First-principles data

amorphous SnO2, reaction Sn-O + H2O → Sn-OH + H-O of one molecule with one Sn-O bond, at one 2.05 Å bond picked for a low transition state, with the attacked Sn bonded to 5 O, and the leaving O to 3 Sn at angles of 106° and 126° to the bond by r2SCAN+rVV10 (remark: not checked against measurements; a learned potential made the glass; other bonds change too; the search is unsure in glasses with a metal) => E(pre-reaction complex) − E(empty glass) − E(free molecule) -0.81 eV
AlSc in Pm-3m, Ru_Al center by RPBE on r2SCAN geometries (remark: not checked against measurements) => solution energy of Ru relative to bulk Ru and bulk Al -0.66 eV
a-HfO2/ML-WSe2, Hf atom (bonded to 7 O at 2.05 to 2.50 Å and 1 Cl at 2.38 Å; bonded to the added Cl; 2.8 Å into the amorphous HfO2 from the interface) at an O dangling bond (backed by one Hf) with Cl in place of the O (charge 0; 1.2 Å into the amorphous HfO2 from the interface) in a stack by PBEsol ΔSCF on HSE06+D3(BJ) geometries (remark: atoms' shifts narrowly missed their lab check; one small model of the interface; the frozen core made Hf's shifts 21% too large in test molecules) => Hf 4f binding energy shift with respect to the same atom without the defect 0.22 eV, initial-state contribution to the Hf 4f core-level shift relative to the same atom without the defect 0.40 eV, screening part of the defect-induced Hf 4f core-level shift (same atom, with vs. without the defect) -0.18 eV
amorphous In-Ga-O with In:Ga = 1:1, O atom (bonded to 3 Ga; 2.60 Å from the defect) at interstitial H (charge -1; as a hydroxyl; nearest metals In at 2.4 Å, Ga at 2.4 Å, Ga at 2.5 Å, Ga at 2.8 Å and Ga at 3.1 Å) by LAK on r2SCAN geometries (remark: such values missed their lab check; a learned potential made the glass; it may ionize in a larger cell; metals trap two of the electrons, and in HSE06 such forms are almost never as stable as charge +1) => ¹⁷O quadrupole coupling constant (C_Q) 5.75 MHz
clean (100)-oriented TiN surface, C atom (bonded to O and Co, and to Ti of the surface; one of 2 alike) of intact adsorbed CoCp(CO)2, coverage = 0.86/nm2 by r2SCAN ΔSCF on r2SCAN+rVV10 geometries (remark: not checked against measurements; partly dissociated, with a bond stretched by over 18%) => vacuum-referenced C 1s binding-energy shift ΔEb (adsorbate-free work function φ added) from C attached to O and Co in gaseous (η⁵-C₅H₅)Co(CO)₂ -4.11 eV, initial-state part of the C 1s shift (relative to C bonded to O and Co in gaseous CoCp(CO)2, after adding the adsorbate-free surface's work function) -1.30 eV, final-state (screening) part of the C 1s shift (relative to C bonded to O and Co in gaseous CoCp(CO)2, after adding the adsorbate-free surface's work function) -2.81 eV
fluorinated bixbyite In2O3(111), with 3.4 bridging F per nm², recoil ejection of O from the surface, kick along the outward normal to the O atom, which has 3 O-In bonds to the surface and lies 0.63 Å below the highest atom, 1.78 nm² cell at 0 K by HSE06 on r2SCAN geometries (remark: not checked against measurements) => rigid dissociation energy for loss of neutral O (no atoms relaxed) 6.05 eV
[Ir(H2O)6]^3+ + C3H2O4^2- = [Ir(C3H2O4)(H2O)4]^+ + 2 H2O (aqueous), ligand, in any protonation state: malonate by ωB97M-V/SMD//B3LYP-D4 with 12 explicit outer waters plus a DLPNO-CCSD(T) correction found without them (remark: the same calculation in ωB97M-V/SMD missed its lab check; the method's mean absolute error on like measurements is 2.3 log units) => lg K for complex formation at 25 °C 17.5
a bilayer of H-MoSeTe (Se-Mo-Te from the bottom) on H-MoSeTe (Te-Mo-Se from the bottom) in AbA CbC stacking, sites lettered from the bottom, anions in capitals by LDA (remark: not checked against measurements) => relative energy with respect to AbA BaB stacking 14.49 meV per unit cell, vertical distance between the nearest atomic planes of adjacent layers 2.957 Å, interlayer shear phonon frequency with the layers treated as rigid 17.2 cm⁻¹, interlayer breathing mode of rigid layers 25.9 cm⁻¹
WSi2 in I4/mmm, Fe diffusion via vacancies, substitutional on the W site, paired with a W vacancy, chemical potentials limited by the elemental phases or spontaneous vacancy formation, competing compounds neglected by PBEsol on r2SCAN geometries (remark: the same calculation in r2SCAN missed its lab check; may not be converged with the cell's size; an upper bound; diffusion in real samples may be far faster) => diffusion activation energy at the equilibrium vacancy concentration under W-rich conditions 9.78 eV, diffusion activation energy at the equilibrium vacancy concentration under Si-rich conditions 8.44 eV
surface-bound AlF2I on aluminum-terminated NiAl(100) by detailed balance with unit sticking on rev-vdW-DF2 (remark: this method missed its lab check on binding energies) => log10(k_des/s⁻¹) at 200 °C -13.1, log10(k_des/s⁻¹) at 300 °C -7.8, log10(k_des/s⁻¹) at 400 °C -4.2
Ge(111) with a monolayer of H (one on each outermost Ge atom), etch step (*Ge)GeBr3 + HF(g) + H2O(g) → *GeH + GeBr3F(g) + H2O(g) (HF breaking the last Ge-Ge back bond, with H2O as the proton's relay), 1.25 nm² surface cell by transition-state theory on r2SCAN+rVV10 (remark: this method missed its lab check on barriers; a lower path may exist) => log10(k/s⁻¹) for barrier crossing from the adsorbed state at 25 °C -28.8, log10(k/s⁻¹) for barrier crossing from the adsorbed state at 250 °C -11.6, log10(k/s⁻¹) for barrier crossing from the adsorbed state at 600 °C -2.4
Ni3Si in Pm-3m, S_i center, lowest-energy site, S coordinated by 6 Ni and 2 Si, relative to gas-phase S2 by r2SCAN+rVV10 on rescaled r2SCAN geometries (remark: not checked against measurements; the small cell strains the interstitial, raising its energy) => solution energy E_sol excluding zero-point energy 3.53 eV, energy of solution corrected for zero-point vibrations using r2SCAN frequencies 3.57 eV
LaAlO3 with an amorphous structure, one N2 molecule, energetically preferred site in one glass model, centered 2.39 Å from the nearest atom of the unperturbed network, closest approach N–Al at 2.25 Å by r2SCAN+rVV10 (remark: not checked against measurements; a learned potential made the glass; bonds of the glass change) => E(host + dissolved gas) − E(host) − E(free gas) 0.61 eV, zero-point vibrational energy (ZPVE) correction to the solution energy 0.06 eV
NbN in P-6m2, Pd_N center, chemical potentials bounded by the elemental phases or spontaneous vacancy formation, competing compounds not considered by optB86b-vdW on r2SCAN geometries (remark: not checked against measurements) => dissolution energy of Pd from bulk Pd (Nb-rich) 6.50 eV, dissolution energy of Pd from bulk Pd (N-rich) 9.17 eV
wurtzite AlN co-doped with Sr (25% of cation sites) and Sn (25% of cation sites), zero pressure, single Al24Sr12Sn12N48 SQS realization, uniform (no nucleation or domain walls) switching through the layered hexagonal structure by r2SCAN+rVV10 (remark: not checked against measurements) => activation barrier for ferroelectric switching 278.0 meV per formula unit, ΔE(reversed − initial), same dopant site occupancy -7.4 meV per formula unit, c-axis spontaneous polarization, half the polarization change on switching 105.9 μC cm⁻²
N-vacancy defect near the interface between Al2SiO5 and GaN(0001), 1.5 Å deep in GaN, interface 1, Ga-face (0001) GaN/Al2SiO5 by TASK (remark: one site in one model; a metastable level in HSE06; the defect moves or rebonds away from this site; the same calculation in HSE06 missed its lab check) => +1/0 trap level above the GaN valence band edge 2.87 eV
TiC in Fm-3m, beryllium impurity atoms dissolved, chemical potentials bounded by the elemental phases or spontaneous vacancy formation, competing compounds not considered by r2SCAN (remark: this method missed its lab check; this route is in doubt) => Q (V_Ti mechanism, equilibrium, Ti-rich, from the most stable site) 10.40 eV, activation energy for Ti-vacancy-mediated diffusion at equilibrium under C-rich conditions, referenced to the most stable site 8.70 eV
zinc-blende BN, C_B–Mg_B center, charge -2, C1 symmetry, atom: the defect's C, with 3 N and 1 B as neighbours by r2SCAN => Einstein wavenumber ν̃_E in the stiffest direction with the remaining atoms held fixed 1121 cm⁻¹, single-atom vibrational frequency along the axis of intermediate stiffness with all other atoms frozen 950 cm⁻¹, lowest vibrational wavenumber from the single-atom partial Hessian (all other atoms frozen) 806 cm⁻¹
W substituting for Si at the coincidence interface of Si-terminated CoSi2(111) with Ta-terminated WC-type TaN(0001), substituting for Si 2.4 Å from the interface plane, one solute atom per 0.86 nm², matched at 7:12 surface cells, rotated by 10.9°, TaN strained by -2.2% and -2.2% by r2SCAN (remark: not checked against measurements; an idealized interface, with no sites tried inside the TaN; may depend strongly on the coverage) => solute binding energy relative to a substitutional site in bulk CoSi2, negative if bound -0.13 eV
rock salt Al0.67Sc0.33N with C on 2.08% of the anion sites and O on 2.08% of the anion sites, unstressed, disorder represented by a single Al32Sc16CN46O quasirandom cell by r2SCAN+rVV10 (remark: not checked against measurements) => lattice parameter a 4.216 Å
amorphous mixed oxide of indium, gallium and zinc in the atomic proportions 2:1:2, O atom (of those within 4 Å) whose 1s level changes most at an O vacancy holding two H (charge 0) by r2SCAN (remark: such values missed their lab check; a learned potential made the glass; some sites include a lasting rearrangement of the glass) => mean absolute nuclear quadrupole coupling constant C_Q of oxygen-17 across 7 sites 3.00 MHz, minimum magnitude of the ¹⁷O quadrupolar coupling constant C_Q over 7 sites 2.23 MHz, maximum magnitude of the ¹⁷O quadrupolar coupling constant C_Q over 7 sites 3.69 MHz, standard deviation (1σ) of the magnitude of the ¹⁷O quadrupolar coupling constant C_Q over 7 sites 0.51 MHz
the reaction (CH3)2NNH2* → N(CH3)2* + NH2* on Ir(111) precovered with 2.5 Me-amd per nm², 1.61 nm² cell, Me-amd: N,N'-dimethylacetamidinate by RPBE//rev-vdW-DF2 (remark: the reactant is unbound in this method, so this means little) => activation barrier relative to the adsorbed reactant 0.50 eV
wurtzite AlN with Zn on 8.33% of the cation sites and Zr on 8.33% of the cation sites, (0001) film at +2% biaxial strain, one quasi-random Al40Zn4Zr4N48 cell, lowest unconstrained path found for polarization reversal in 48 formula units by HSE06 on r2SCAN+rVV10 geometries (remark: not checked against measurements) => activation barrier for ferroelectric switching 72.5 meV per formula unit
Mn at the Sc site of the Σ11 (113) symmetric tilt grain boundary about [1-10] in L1₂ Al3Sc, GB solute coverage = 0.9 atoms nm⁻² by PBEsol => magnetic moment of the Mn impurity 2.73 μ_B
amorphous In-Ga-Zn oxide (In:Ga:Zn = 2:1:1), In atom (bonded to 6 O; 3.85 Å from the defect) at an O vacancy with one H 2.6 Å away (charge -1; as H on metal; the missing O was bonded to 2 In and 2 Zn; the metals nearest to the vacant site are Zn at 1.6 Å, In at 1.9 Å, In at 2.1 Å, Zn at 2.5 Å and Zn at 3.5 Å) by LAK on r2SCAN geometries (remark: such values missed their lab check, which had only other elements; a learned potential made the glass; metals trap two of the electrons, and in HSE06 such forms are almost never as stable as charge +1) => ¹¹⁵In quadrupole coupling C_Q (eQV_zz/h) -88 MHz
SiO2 on (110)-oriented Si0.75Ge0.25 strained to match the silicon lattice, Si atom (bonded to 3 O at 1.58 to 1.62 Å and 1 Cl at 2.00 Å; bonded to the added Cl; 4.2 Å into the amorphous SiO2 from the interface) at a Si dangling bond (backed by three O) with added Cl (charge 0; 4.6 Å into the amorphous SiO2 from the interface) in a stack by PBEsol ΔSCF on HSE06 geometries (remark: atoms' shifts narrowly missed their lab check; one small model of the interface; the frozen core made Si's shifts 12% too large in test molecules; includes this model's interface dipole) => ΔEB(Si 2p) with respect to the mean EB inside the Si0.75Ge0.25 without the defect 3.38 eV, initial-state Si 2p CLS vs. the mean line of the defect-free Si0.75Ge0.25 interior 1.25 eV, screening contribution to the Si 2p core-level shift, referenced to the average inside the Si0.75Ge0.25 without the defect 2.13 eV
rutile TiO2 with 1 Y for Ti and 1 Cl for O in 16 formula units, lowest arrangement found, stress-free, space group Cm, the ideal rutile cell's axes a ≤ b by PBEsol on r2SCAN+rVV10 geometries (remark: this method missed its lab check; the rutile cell can't hold a distortion that may lower it) => clamped-ion permittivity ε∞,a 6.48, ε∞ (E ∥ b) 6.48, high-frequency relative permittivity parallel to the c axis 7.79
ruthenium substituted for silicon at the (103)[010] symmetrical tilt grain boundary in C11b-structured MoSi2, one segregated atom for every 0.99 nm² of boundary by RPBE (remark: not checked against measurements) => Rice-Wang change in work of separation per solute atom, solute at its most stable site on either fracture surface (negative if embrittling) -0.27 eV
SiCl3–H bond-breaking step SiHCl3* → SiCl3* + H* on Si-terminated CoSi2(111) with 3.4 acac nm⁻² preadsorbed, 1.49 nm² cell, acac: acetylacetonate by harmonic transition-state theory on rev-vdW-DF2 (remark: this method missed its lab check on clean surfaces' barriers; the layer rearranges into a lower form than its reference; the layer has a lower arrangement that the search missed; counts from the reactant's rearranged layer; the barrier may be too low, as DFT didn't follow the whole path; a lower path may have been missed; may be too fast, as any rise to the separated fragments isn't counted) => log10 of the rate constant of the forward reaction in s⁻¹ at 200 °C -9.3, log10 of the rate constant of the forward reaction in s⁻¹ at 300 °C -5.5, log10 of the rate constant of the forward reaction in s⁻¹ at 400 °C -2.8
tetragonal (P42/nmc) HfO2 with Ba on 6.25% of the cation sites and W on 6.25% of the cation sites, stress-free, one quasi-random Hf28Ba2W2O64 cell by r2SCAN (remark: the same calculation in r2SCAN+rVV10 missed its lab check; the tetragonal cell is distorted, and is tetragonal only on average) => tr(ε^S)/3 (static, relative) 34.1, lowest principal static dielectric constant at constant strain 23.0, intermediate principal value of the clamped static dielectric tensor 38.2, largest principal static dielectric constant at fixed strain 41.2
ZrSi2 in Cmcm, He trapped at a vacancy of Zr, He next to 10 Si by r2SCAN => partial charge on helium from Bader analysis -0.08 e, He Bader volume 5.8 Å3
BiSbTe3 in P2/m, Ba on Sb's site, an ordered alloy by DD-RSH-CAM => dNN(Ba–Te) at q = -1 3.33 Å, off-center displacement of Ba (charge state -1) 0.10 Å